Simulation summary

## tetragonal Be₂CuGaS₄ (beryllium copper gallium sulfide) (I4̄2m)
LDA results
mean electron mass: 0.66 m_e

## monoclinic Hf₃TiS₅Se₃ (Cm)
HSEsol results
mean electron mass: 0.65 m_e

## orthorhombic ThTlAuS₃ (thorium thallium gold sulfide) (Cmcm)
r²SCAN results
mean electron mass: 0.59 m_e

## monoclinic LiYI₄ (lithium yttrium iodide) (P2/m)
LDA results
mean electron mass: 0.63 m_e